Relaxed structures from a DFT study of these cases:
- bis(acetylacetonato)dicarbonylruthenium adsorbed on bare Co(0001)
- the reaction Ru(acac)2(CO)2 → C12H13O6Ru* + H* (by C-H scission; Ru(acac)2(CO)2 = bis(acetylacetonato)dicarbonylruthenium) on bare Co(0001)
- the reaction Ru(acac)2(CO)2 → Ru(acac)(CO)2* + acac* (Ru(acac)2(CO)2 = bis(acetylacetonato)dicarbonylruthenium) on bare Co(0001)
- the reaction Ru(acac)2(CO)2 → Ru(acac)2(CO)* + CO* (Ru(acac)2(CO)2 = bis(acetylacetonato)dicarbonylruthenium) on bare Co(0001)

They can include metastable forms and reference structures, such as a clean host or a free molecule. Learned potentials proposed many of the starting structures, and made any amorphous part.

A slab (C12Co112H14O6Ru, net moment 199.7 μB), relaxed in r2SCAN+rVV10 with the first 56 atoms held:
145
Lattice="13.0347 0 0 -6.5174 11.2884 0 0 0 27.5" pbc="T T F"
Co 3.724 0.538 6
Co 10.242 0.538 6
Co -0.466 1.344 6
Co 6.052 1.344 6
Co 1.862 2.15 6
Co 8.38 2.15 6
Co 4.19 2.956 6
Co 10.707 2.956 6
Co 0 3.763 6
Co 6.517 3.763 6
Co 2.328 4.569 6
Co 8.845 4.569 6
Co -1.862 5.375 6
Co 4.655 5.375 6
Co 0.466 6.182 6
Co 6.983 6.182 6
Co -3.724 6.988 6
Co 2.793 6.988 6
Co -1.397 7.794 6
Co 5.121 7.794 6
Co 0.931 8.601 6
Co 7.448 8.601 6
Co -3.259 9.407 6
Co 3.259 9.407 6
Co -0.931 10.213 6
Co 5.586 10.213 6
Co -5.121 11.02 6
Co 1.397 11.02 6
Co 5.121 0.269 8.001
Co 11.638 0.269 8.001
Co 0.931 1.075 8.001
Co 7.448 1.075 8.001
Co 3.259 1.881 8.001
Co 9.776 1.881 8.001
Co -0.931 2.688 8.001
Co 5.586 2.688 8.001
Co 1.397 3.494 8.001
Co 7.914 3.494 8.001
Co 3.724 4.3 8.001
Co 10.242 4.3 8.001
Co -0.466 5.107 8.001
Co 6.052 5.107 8.001
Co 1.862 5.913 8.001
Co 8.38 5.913 8.001
Co -2.328 6.719 8.001
Co 4.19 6.719 8.001
Co 0 7.526 8.001
Co 6.517 7.526 8.001
Co -4.19 8.332 8.001
Co 2.328 8.332 8.001
Co -1.862 9.138 8.001
Co 4.655 9.138 8.001
Co 0.466 9.945 8.001
Co 6.983 9.945 8.001
Co -3.724 10.751 8.001
Co 2.793 10.751 8.001
Co 6.044 1.346 10.046
Co 8.379 2.144 10.038
Co 4.192 2.962 10.041
Co 6.518 3.758 10.048
Co 2.331 4.577 10.034
Co -1.866 5.373 10.044
Co 0.463 6.177 10.038
Co -1.413 7.795 10.032
Co 7.441 8.605 10.023
Co -0.932 10.209 10.045
Co 1.397 11.02 10.049
Co 3.727 0.524 10.074
Co 10.253 0.517 10.107
Co -0.46 1.332 10.121
Co 1.857 2.145 10.056
Co 10.718 2.939 10.057
Co -0.012 3.745 10.064
Co 8.844 4.571 10.078
Co 4.658 5.401 10.066
Co 7.011 6.166 10.073
Co -3.737 6.967 10.066
Co 2.805 7 10.118
Co 5.112 7.78 10.056
Co 0.933 8.591 10.054
Co -3.267 9.429 10.064
Co 3.224 9.397 10.081
Co 5.597 10.238 10.077
Co -5.11 11.025 10.109
Co 3.312 1.901 11.949
Co 1.413 3.537 11.944
Co -0.042 7.514 11.94
Co -4.151 8.331 11.926
Co 4.683 9.172 11.933
Co 5.131 0.267 11.974
Co 7.434 1.069 11.964
Co 9.745 1.887 11.964
Co 5.595 2.693 11.977
Co 7.916 3.476 11.967
Co 3.734 4.314 11.954
Co 10.247 4.287 11.966
Co -0.486 5.099 11.951
Co 6.03 5.085 11.959
Co 1.825 5.903 11.966
Co -2.326 6.711 11.971
Co 6.556 7.492 11.972
Co -1.871 9.138 11.974
Co 0.43 9.939 11.957
Co 7.03 9.9 11.964
Co 1.044 1.148 12.1
Co -0.944 2.69 12.073
Co 8.405 5.887 12.135
Co 4.187 6.755 12.124
Co 2.24 8.318 12.1
Co 2.726 10.744 12.057
Co 11.604 0.236 12.177
Co -3.703 10.773 12.161
O -0.341 1.376 13.692
O 4.474 10.113 13.734
C 6.952 6.977 13.818
O 7.002 9.972 14.004
C 3.142 10.263 14.018
C 0.921 1.571 14.072
O 4.022 7.191 14.111
C 2.36 9.045 14.134
C 1.921 0.507 14.152
O 7.762 6.158 14.208
C 2.765 7.681 14.175
Ru 5.73 8.387 14.262
C -4.842 10.4 14.317
H 0.63 3.665 14.437
H 1.947 5.697 14.37
H 2.871 0.856 14.542
H 1.356 9.209 14.515
H 9.891 1 14.697
C 1.833 6.69 14.823
H 0.789 6.994 14.757
H -3.974 8.508 14.832
C 1.193 2.825 14.853
H 2.256 3.069 14.877
C 9.368 0.088 14.99
H 8.299 0.297 15.041
C -3.966 9.544 15.172
H -2.941 9.913 15.19
H 0.847 2.667 15.881
H 2.121 6.593 15.877
H 3.202 11.08 15.988
C 5.913 8.172 16.093
H -4.371 9.56 16.192
O 6.089 7.953 17.214
